crystal & space group & system & method & remark & result \\
\hline
wurtzite Al$_{0.67}$Sc$_{0.33}$N doped with 16.7% La on the cation sites & - & stress-free, Al$_{24}$Sc$_{16}$La$_8$N$_{48}$ SQS supercell, one configuration, monodomain & DFT (PBEsol) & the same calculation in r2SCAN+rVV10 missed its lab check & piezoelectric charge constant d33 27.8 pm/V; piezoelectric charge constant d31 -12.0 pm/V; piezoelectric charge constant d15 -7.6 pm/V; d33,f piezo coefficient of a clamped thin film (c-axis direction) 12.61 pm/V \\
TiAl$_3$ & I4/mmm & vacancy-mediated La diffusion, Al-site substitutional–vacancy pair, vacancy also on the Al site & r2SCAN meta-GGA & - & local magnetic moment on La in the most stable configuration 0.29 μ_B; defect relaxation volume in the ground state 12.1 Å³; d$_{min}$(La-Ti) in the lowest-energy configuration 2.70 Å; d$_{min}$(La-Al) in the lowest-energy configuration 2.93 Å \\
SiFI3 adsorbed on Si-terminated NbSi2(10-12) & - & - & optB88-vdW//rev-vdW-DF2 & the same calculation in rev-vdW-DF2 missed its lab check on binding energies & Gibbs adsorption energy within the harmonic approximation at 200 °C and 10 Pa 0.53 eV; Gibbs adsorption energy within the harmonic approximation at 300 °C and 10 Pa 0.79 eV; Gibbs adsorption energy within the harmonic approximation at 400 °C and 10 Pa 1.06 eV \\
alpha-quartz SiO$_2$ & P3$_2$21 & As-O pair ($\mathrm{As_{Si}}$–$\mathrm{O_{i}}$), spin-1/2 center with charge 0 and roughly C1 symmetry & HSE06 hybrid DFT & - & total arsenic spin population -0.02 electrons; total oxygen spin population 1.02 electrons; total silicon spin population 0.00 electrons \\
gas-phase dissociation NEt⁺ (rearranged) → C2H5 + N⁺ & - & parent molecule: ethylnitrene & ωB97M-V//ωB97X-D3(BJ) & not checked against measurements & fragmentation energy at 0 K 10.84 eV \\
the reaction P2* → 2 P* on Ru(10-15) & - & - & rev-vdW-DF2 & this method missed its lab check; the saddle has no imaginary mode on a rigid slab & activation barrier relative to the adsorbed reactant 0.00 eV \\
adsorbed SiC on Si-terminated tetragonal WSi$_2$(112) & - & - & r2SCAN+rVV10//rev-vdW-DF2 & the same calculation in rev-vdW-DF2 missed its lab check; the surface itself rearranges & formation energy (gas-phase references: CH$_4$, SiH$_4$, H$_2$) 1.51 eV \\
amorphous Al2O3 with 7.2 OH per nm², carrying the product of MoF6 → MoF5* + F* (with one of the surface's O pulled off it and onto the Mo in the product's settled form, so that the unit has no bond to the surface) & - & reaction MoOF5* + H2 → MoHOF4* + HF, 1.11 nm² cell, gas at 10 Pa & transition-state theory on r2SCAN+rVV10 & not checked against measurements; one patch of a glass that a learned potential made; the precursor's own reaction is doubtful; the slab has a lower form & common logarithm of the net per-site reaction rate in s⁻¹ at 150 °C, competition from other reactions ignored -16.3; common logarithm of the net per-site reaction rate in s⁻¹ at 250 °C, competition from other reactions ignored -12.7; common logarithm of the net per-site reaction rate in s⁻¹ at 350 °C, competition from other reactions ignored -10.3; common logarithm of the net per-site reaction rate in s⁻¹ at 450 °C, competition from other reactions ignored -8.5 \\
clean W(110) surface & - & O atom (in OH; bonded to H, and to 2 W of the surface) of reacted MeSO3H (split into CH3O2S (on W) and OH (on W)), surface coverage 0.88 nm⁻² & r2SCAN ΔSCF on r2SCAN+rVV10 geometries & its lab check passed, but had no case like this; other products may be lower & Fermi-referenced O 1s XPS binding energy calibrated to a single measured peak 531.52 eV \\
low-density amorphous structure of InGaZnO$_4$ at 4.75 grams per cubic centimetre & - & O atom (bonded to 2 Ga; to 1 In and 2 Ga without the defect; 3.52 Å from the defect) at an O vacancy (charge 0; the missing O was bonded to 2 In and 1 Ga; nearest metals Ga at 1.9 Å, In at 1.9 Å, In at 2.4 Å, Zn at 3.3 Å and Zn at 3.4 Å) & LAK on r2SCAN geometries & such values missed their lab check; a learned potential made the glass; the structure isn't a minimum in HSE06 & ¹⁷O NMR quadrupolar coupling parameter C_Q -4.18 MHz \\
Ir(acac)(CO)2 adsorbed on Ir(111) precovered with 7.4 O per nm² & - & 1.61 nm² cell, acac: acetylacetonate & optB88-vdW//rev-vdW-DF2 & the same calculation in rev-vdW-DF2 missed its lab check on clean surfaces & adsorption energy E$_{ads}$ (negative = bound) -1.46 eV; E$_{ads}$ − E$_{ads}$(clean surface), positive if weaker 1.54 eV \\
OH/H-terminated Si(100)-(2×1) (one of each per dimer, all OH on the same side of the dimer row) & - & C atom (in a molecule with no bond to the surface; bonded to 2 H, O and C) of intact adsorbed EtOH, surface coverage 0.85 nm⁻² & r2SCAN ΔSCF on r2SCAN+rVV10 geometries & not checked against measurements & core-level C 1s binding-energy shift (relative to C bonded to 2 H, O and C in gaseous EtOH) -1.47 eV; initial-state part of the C 1s shift (relative to C bonded to 2 H, O and C in gaseous EtOH) 0.08 eV; final-state (screening) part of the C 1s shift (relative to C bonded to 2 H, O and C in gaseous EtOH) -1.55 eV \\